{"compound": "ScCu2YO4", "space_group": "P-3m1", "method": "DFT (r2SCAN)", "heat of formation [eV atom⁻¹]": -2.56}